Simulation summary

* SnPb3 in Fm-3m, on the lattice of ZnPb3: PBE average nearest-neighbor distance ⟨d_NN⟩ 3.344 Å, Sn-site bond length averaged over the 8 nearest neighbours 3.344 Å
* MnS (manganese sulfide) in #166: r2SCAN maximum local spin moment 4.344 μ_B; vs experiment: MnS (α, Fm-3m): ordered moment = 5 μB (for Mn, low temperature, neutron diffraction)
* In2BP2As in Imm2: PBE direction-averaged hole mass m_h (harmonic mean) 0.102 m0, isotropic shear modulus μ (Hill approximation) 43.34 GPa, aggregate Young's modulus Y (VRH) 108.5 GPa, polycrystalline Poisson's ratio ν (Hill average) 0.252, empirically predicted hardness H_V 6.544 GPa
* InAlPAs in #160: LDA V/N 24 Å3/atom
* FeIrMn2 in Fm-3m, -0.5% uniaxial strain along [001]: PBEsol D(E) averaged from about 0.2 eV below to about 0.2 eV above E_F 0.954 states/eV per atom, mean carrier speed at the Fermi energy 2.953 10⁵ m/s, spin polarization around the Fermi energy 80.64 %, maximum local spin moment 2.689 μ_B
* zinc-blende gallium phosphide in #216, lattice fixed to that of AlP: GW (G₀W₀@PBE) calculated bandgap 2.2 eV; vs experiment: unstrained GaP (zinc-blende, F-43m): band gap = 2.3 eV (indirect)
* GeInGa3Te7 in #156: rVV10 calculated bandgap 0.0 eV
* Sc3GaAl2N6 in #8: PET-OMAD-S (machine-learned potential) bulk modulus B_0 159 GPa
* ordered Sn0.5Ge0.5O2 in #65, uniaxial [001] strain of -1.5%: rigid-ion Morse (force field) V/N 11 Å3/atom
* ordered Cd0.8Zn0.2Te in #8, (001) in-plane biaxial strain of -1%: MACE-MPA-0 (machine-learned potential) E(ε) − E(0) 1.017 meV per atom, average of the two in-plane principal stresses (tension taken as positive) -0.465 GPa
* MoSeTe in #187, (0001) in-plane biaxial strain of +2%: GW (G₀W₀@PBE) calculated bandgap 0.7 eV
* Sc2O2Se in #139: PBE frequency of the lowest Γ-point optical mode (negative values denote imaginary frequencies) -31.24 cm-1